Crystal	Case	Functional	Remark	Base-10 logarithm of the reaction probability per incident gas molecule at 300 °C, if not blocked by the layer
reaction Ru(Me-amd)2(CO)2* → Ru(Me-amd)2(CO)* + CO* on Ru(10-15) precovered with 11.8 H per nm²	1.69 nm² cell, Me-amd: N,N'-dimethylacetamidinate	harmonic transition-state theory on rev-vdW-DF2	this method missed its lab check on clean surfaces' barriers; any barrier to entering the layer is left out; DFT didn't follow the whole path; may be too fast, as any rise to the separated fragments isn't counted	0.0
splitting of surface-bound CH3OH into surface-bound CH2OH and H on the iridium (111) surface already carrying 1.9 cyclopentadienyl ligands per square nanometer	A = 1.61 nm²	harmonic transition-state theory on r2SCAN+rVV10//rev-vdW-DF2	the same calculation in rev-vdW-DF2 missed its lab check on clean surfaces' barriers; the layer has a lower arrangement that the search missed; any barrier to entering the layer is left out	-3.3
CH3CH2OH* dissociation to CH2CH2OH* and H* on Rh(111) with 1.9 preadsorbed methylcyclopentadienyl groups per nm²	A = 1.57 nm²	harmonic transition-state theory on rev-vdW-DF2	this method missed its lab check on clean surfaces' barriers; any barrier to entering the layer is left out	-4.3
the reaction MoO2Cl2* → MoO2Cl* + Cl* on Mo(110) precovered with 10.7 O per nm²	1.12 nm² cell	harmonic transition-state theory on RPBE//rev-vdW-DF2	the layer has a lower arrangement that the search missed; the saddle has no imaginary mode on a rigid slab; the layer rearranges into a higher form than its reference, and a lower one may exist; DFT didn't follow the whole path; may be too fast, as any rise to the separated fragments isn't counted	-2.1